Simulation summary

According to r2SCAN+rVV10, Pt2Si(101) (I4/mmm)/Gd3BiO3(20-1) (C2/m), lattice match 2 has a minimum interfacial distance of 2.75 angstrom and an interface dipole of 0.522 eV. According to r2SCAN+rVV10, MoTe2(001) (P21/m)/Ca3BiN(110) (Pm-3m) has a minimum interfacial distance of 3.02 angstrom and an interface dipole of 2.42 eV. According to r2SCAN+rVV10, PdCu3(100) (Pm-3m)/ScAlN2(010) (Pmc21) [wurtzite (10-10)] has a minimum interfacial distance of 1.99 angstrom and an interface dipole of 2.10 eV. According to r2SCAN+rVV10, Au(100) (Fm-3m)/IrAs3(100) (Im-3) has a minimum interfacial distance of 2.40 angstrom and an interface dipole of -0.0320 eV.